formula  case  functional  QTAIM charge of the Be atom with the defect in the 0 charge state [e]
clausthalite (lead(II) selenide)  substitutional beryllium impurity at the lead site  r²SCAN+rVV10  1.64